Simulation summary

rhombohedral ordered Cs2S0.5Se0.5 (R-3m, no. 166)
functional: r²SCAN
CBM effective mass: 0.35 m_e